When thiophene adsorbed on bare W(110) (coverage 0.88 per nm², reacted: split into C4H4 (on W) and S (on W), 2 S-C bonds opened) is calculated with vdW-DF2 (remark: the same calculation in r2SCAN+rVV10 missed its lab check; other products may be lower), the reaction energy for chemisorption from the gas, with reaction at the surface (negative = exothermic) is -3.87 eV.

We ran rev-vdW-DF2 on SiF3 adsorbed on Ni-terminated δ-Ni2Si(100) (axes b < a < c) (remark: this method missed its lab check) and found that its ΔEf (vs. HF(g), SiH4(g), H2(g)) is -4.76 eV.

When an isolated slab with 6 metal-atom layers built from bulk antipolar Pbca HfO2 in the (100) orientation (indexed on a 10.0 × 5.2 × 5.0 Å cell, with 1 NH3 taken up on each face per 26 Å² cell) is calculated with one-shot HSE06 on r2SCAN+rVV10 orbitals and geometries (remark: not checked against measurements; sensitive to the arrangement of H; the k-mesh can miss a band edge), the IP (average of both sides) is 6.17 eV, the mean of the top- and bottom-surface EAs is 0.68 eV and the calculated Eg (counting any surface states) is 5.50 eV.

We ran DFT-HSE06 on Al0.75Sc0.25N:As (wurtzite, 8.33% of anion sites substituted) (stress-free, one quasi-random Al36Sc12N44As4 cell) (remark: this method missed its lab check) and found that its calculated Eg (counting any defect levels) is 2.46 eV.

When a surface F atom (bonded to Sn; level with the surface's top heavy atom; one of 6 alike) of fluorinated rutile SnO2(110) surface (4.7 terminal F/nm², 4.7 bridging F/nm²) is calculated with HSE06 ΔSCF on r2SCAN+rVV10 geometries (remark: its lab check passed, but had no case like this), the vacuum-referenced F 1s core-level binding energy calibrated against one experimental peak is 691.03 eV.

We ran RPBE//r2SCAN+rVV10 on the reaction 1/2 S2(g) → S(surface) on initially unpassivated nickel (100) surface with sulfur adsorbed to an areal density of 16.7 atoms/nm² (0.96 nm² cell) (remark: r2SCAN+rVV10 missed its lab check; a rebuilt layer, which a real surface needn't reach; its electronic state is in doubt) and found that its mean ΔE_rxn from zero up to this coverage is -1.66 eV and its incremental reaction energy, averaged from 12.5 per nm² up to this coverage is -1.21 eV.

We ran PBE0-D3(BJ)/SMD//B3LYP-D4 with 12 explicit outer waters on [MoO4]²⁻ + C4H6O5 ⇌ [MoO2(C4H3O5)(OH)]²⁻ + H2O in water (ligand, in any protonation state: L-malate) (remark: not checked against measurements, and ωB97M-V/SMD's mean absolute error on binding constants is 1.8 log units) and found that its log10 equilibrium constant (25 °C) is 4.2.

We ran r2SCAN with HSE06 band edges on a Be_Ti center in anatase TiO2 (in the growth that favours it most, with chemical potentials relative to the elements of -4.85 eV for Be and -7.8 eV for Ti) (remark: not checked against measurements) and found that its E_f(q = +4, EF = E_VBM) is -0.61 eV, its E_f(q = +3, EF = E_VBM) is 0.46 eV, its E_f(q = +2, EF = E_VBM) is 1.48 eV, its E_f(q = +1, EF = E_VBM) is 2.47 eV and its E_f(q = -2, EF = E_VBM) is 6.84 eV.

We ran DFT-HSE06 on Cu on Zr's site in monoclinic ZrO2 (P21/c) (charge 0, spin 1/2, about C1 symmetry, nucleus: Zr with 7 O at 2.05 to 2.28 Å, 2.11 Å from the atom with the most spin) (remark: not checked against measurements) and found that its quadrupolar coupling constant of ⁹¹Zr is -20.2 MHz and its electric field gradient asymmetry parameter is 0.52.

When ring opening of adsorbed cyclo[CCCH2CH2CCCH2CH] to CCH2CH2CCCH2CHC* on Ir(111) is calculated with optB88-vdW//rev-vdW-DF2 (remark: the same calculation in rev-vdW-DF2 missed its lab check), the Ea from the adsorbed reactant is 1.07 eV.

When the 180° wall between polar domains on the (11-20) plane of wurtzite Al0.833Ga0.167N (the armchair inversion boundary, one random arrangement of 240 sites) is calculated with LDA on r2SCAN+rVV10 geometries (remark: not checked against measurements), the domain wall formation energy (DWE) is 324 mJ/m² and the average Peierls-type barrier for one-step motion of a flat domain wall is 310 mJ/m².

We ran B2GP-PLYP-D3(BJ)//ωB97X-D3(BJ) on the gas-phase dissociative electron attachment e⁻ + iPrNH2 → CH3CHNH2⁻ + CH3 (parent molecule: isopropylamine) (remark: not checked against measurements) and found that its thermodynamic threshold (T = 0 K) is 3.93 eV.

When the reaction SiH2Cl* → SiH2* + Cl* (decomposition of an adsorbed fragment; the group's Cl moves to a surface Si atom that is two bonds from its site, and its Si atom bonds to a surface Si atom that is bonded to its site) at neighbouring atoms of two dimers in one row (Si-SiH2Cl and Si-Cl) on otherwise bare Si(001)-(2×1) (2.36 nm² cell) is calculated with r2SCAN+rVV10 (remark: this method missed its lab check on barriers; a spin crossing wasn't calculated; its electronic state is in doubt), the activation barrier is 0.56 eV and the reverse activation barrier Ea(rev) is 1.36 eV.

We ran rev-vdW-DF2 on a single Cl_Si defect in the first atomic layer of Co/Si-terminated CoSi2(110) (Cl relaxes off the site) (remark: metastable, as the impurity lies lower away from the site) and found that its vertical position of Cl above the clean surface's outermost atoms is 1.20 angstrom, its displacement Δr of Cl from its nominal lattice site is 1.27 angstrom, its Cl–Co nearest-neighbour distance is 2.36 angstrom, its Cl–Si nearest-neighbour distance is 2.87 angstrom, its Bader charge on Cl is -0.52 e and its max. host atom displacement is 0.17 angstrom.

We ran PBEsol at r2SCAN's lattice on a N_O center in InGaZnO4 (indium gallium zinc oxide) (P2/m, no. 10) (Ga and Zn ordered in rows, charge 0, Cs symmetry) and found that its mean N–Ga distance (defect N to 2 Ga neighbours) is 1.914 angstrom.

We ran HISS on a Si dangling bond (backed by three Si, a centre of the Pb family) near the interface of SiO2 on Si0.75Ge0.25(110) with the in-plane lattice parameter of the Si0.75Ge0.25 fixed to that of Si (0.9 Å into the Si0.75Ge0.25 from interface 1, total charge 0, reaction: Si• + H2O → Si-OH + H) (remark: one path at one site in one model; the bonds that change differ from those named; the released atom ends up bonded, not free; not checked against measurements) and found that its backward barrier is 0.96 eV.

When ZrO2:Lu (Pca2₁, 18.8% cation-site substitution, 4.69% of O sites vacant for charge balance) (stress-free, one quasi-random Zr26Lu6O61 cell, single domain, axis 1 the long one and 3 along the polarization as counted from fluorite) is calculated with DFT-HSE06 (remark: not checked against measurements; the polar phase is strongly distorted; functionals disagree widely), the piezoelectric coefficient d33 is 1.9 pm/V and the d33,f (clamped film, along c) is 1.03 pm/V.

When the C-doped Σ13 (510)[001] symmetric tilt GB in fcc Cu (interstitial, 1.02 solute atoms per nm²) is calculated with LAK + Landauer transport (remark: the same calculation in r2SCAN missed its lab check on pure metals' clean boundaries; may not be converged), the solute contribution to the specific grain boundary resistance is 0.136 fΩ m², the RA product is 0.251 fΩ m², the mean reflection coefficient for electrons is 22.1 % and the G/A (Landauer) is 0.8780 ×10¹⁵ S/m².

When Si3H8* + F* → SiH3SiH2SiH2* + HF* on the Si-terminated IrSi(011) surface (b < a < c) is calculated with harmonic transition-state theory on r2SCAN+rVV10//rev-vdW-DF2 (remark: the same calculation in rev-vdW-DF2 missed its lab check on barriers), the 200 °C forward rate constant per site at unit coverages, log10(k/s⁻¹) is -4.6, the 300 °C forward rate constant per site at unit coverages, log10(k/s⁻¹) is -1.6 and the 400 °C forward rate constant per site at unit coverages, log10(k/s⁻¹) is 0.5.

When Ag at the Σ5 (001) twist grain boundary in fcc Rh (most stable site, one solute atom per 0.72 nm²) is calculated with DFT-r2SCAN, the closest Ag-Rh separation at the solute atom is 2.78 angstrom, the Ag solute charge from Bader analysis is 0.07 e and the V_Vor(Ag solute) is 16.0 Å3.

When a Si atom (bonded to 4 N at 1.71 to 1.78 Å; 5.9 Å from the defect's centre; 5.0 Å into the amorphous Si3N4 from the interface at the N face (000-1) of Al0.25Ga0.75N) at interstitial H (charge +1; 1.5 Å into the amorphous Si3N4 from the interface at the metal face (0001) of Al0.25Ga0.75N) in a stack of Si3N4/Al0.25Ga0.75N stack with interfaces on the polar Al0.25Ga0.75N faces is calculated with r2SCAN ΔSCF on HSE06 geometries (remark: atoms' shifts narrowly missed their lab check; one small model of the interface; the frozen core made Si's shifts 12% too large in test molecules), the Si 2p XPS peak shift toward higher binding energy from the average position inside the amorphous Si3N4 before the defect is introduced is 0.26 eV.

We ran PBEsol + Boltzmann transport on the Sr-Ag compound SrAg5 (P6/mmm, no. 191) (remark: the same calculation in r2SCAN missed its lab check) and found that its a-axis phonon-limited resistivity at 295 K is 8.80 μΩ·cm, its electrical resistivity due to phonon scattering at 295 K, current along c is 4.45 μΩ·cm and its ρph,avg at 295 K (average over directions) is 6.64 μΩ·cm.

We ran r2SCAN + a Boltzmann size-effect model on the Lu-Pd-In compound LuPdIn (P-62m, no. 189) ((0001) top surface, current in that plane and perpendicular to [11-20], single crystal with fully diffuse surfaces) (remark: not checked against measurements; its bulk resistivity comes from a calculation that missed its lab check; the phonons aren't converged) and found that its 295 K resistivity of a square nanowire, 5 nm × 5 nm cross-section is 98.5 μΩ·cm, its 295 K resistivity of a square nanowire, 10 nm × 10 nm cross-section is 76.6 μΩ·cm and its 295 K resistivity of a square nanowire, 20 nm × 20 nm cross-section is 65.8 μΩ·cm.

We ran CCSD(T)//PBE0-D3(BJ) on the gas-phase reaction WCp2H2 + HF → WCp2HF + H2 (remark: not checked against measurements; the barrier from the reactants' complex may be much higher) and found that its one-step enthalpic barrier at 298 K, measured from the isolated reactants is 176.0 kJ mol⁻¹.

We ran B2GP-PLYP-D3(BJ)//ωB97X-D3(BJ) on the gas-phase dissociative ionization e⁻ + SiMe2(SH) → SiMe(SH) + CH3⁺ + 2 e⁻ (remark: not checked against measurements) and found that its thermodynamic threshold (T = 0 K) is 11.99 eV.

When Lu3Ni6Si2 (Im-3m) (r2SCAN structure) is calculated with DFT-HSE06, the average Fermi velocity is 4.17 ×10⁵ m/s.

We ran DFT-r2SCAN on a Zn atom (bonded to 4 O; 3.70 Å from the defect) at interstitial H (charge +1; as a hydroxyl; nearest metals Zn at 2.5 Å, Zn at 2.6 Å, Zn at 2.6 Å, Zn at 2.7 Å and Zn at 2.7 Å) in amorphous indium zinc oxide with an atomic In:Zn ratio of 1:1 (remark: not checked against measurements; a learned potential made the glass; the structure isn't a minimum in HSE06; includes a lasting rearrangement of the glass; without the cell's charged background, about 0.2 eV higher per unit of positive charge; with the core hole its sign may differ) and found that its initial-state Zn 1s binding energy relative to the average for zinc in the defect-free film is 0.14 eV and its initial-state zinc 1s core-electron binding energy minus that of the same atom without the defect is -0.03 eV.

We ran transition-state theory on optB88-vdW//r2SCAN+rVV10 on the reaction [C2H3O2]* + CoCp2 → C5H5* + [C2H3O2]Co(C5H5) (CoCp2 = bis(cyclopentadienyl)cobalt) at a full inhibitor layer of acetic acid (bound by AcOH + OH* → C2H3O2* + H2O; 0.7 per nm²) on methylated amorphous SiO2 with 2.8 Si-CH3/nm² and 1.4 OH/nm² (model of SiOCH) (1.45 nm² cell, gas at 10 Pa) (remark: not checked against measurements; a higher saddle may lie on the way; from a constrained structure, not a true saddle; its electronic state is in doubt; one patch of a glass that a learned potential made; the slab may have a lower form; with estimated vibrations) and found that its log10 of the forward rate constant from the adsorbed state (s⁻¹) at 250 °C is -14.9.

We ran rev-vdW-DF2 on *CH3CH2CH2 → *CH3CHCH2 + *H on the Al/Rh-terminated RhAl(110) facet (remark: this method missed its lab check) and found that its Ea from the adsorbed reactant is 0.50 eV.

When an In atom (bonded to 4 O; to 5 O without the defect; 2.47 Å from the defect) at an O vacancy (charge +2; the missing O was bonded to 2 In and 1 Ga; nearest metals In at 2.5 Å, In at 2.6 Å, Ga at 2.9 Å, Ga at 3.1 Å and In at 3.5 Å) in amorphous indium gallium oxide with an atomic In:Ga ratio of 3:1 is calculated with HSE06 on r2SCAN geometries (remark: such values missed their lab check, which had only other elements; a learned potential made the glass), the C_Q(¹¹⁵In) is -284 MHz.

We ran DFT-r2SCAN on a Ru_i center in Zr (P6_3/mmc, no. 194) and found that its μ(Ru) is 0.0 μB, its V_rel is 17.1 Å3 and its d_min(Ru-Zr) is 2.37 angstrom.

When gas-phase negative ion formation via e⁻ + C2F3Cl → CFClCF + F⁻ (parent molecule: chlorotrifluoroethylene) is calculated with r2SCAN-D4//ωB97X-D3(BJ) (remark: not checked against measurements), the thermodynamic threshold (T = 0 K) is 2.01 eV.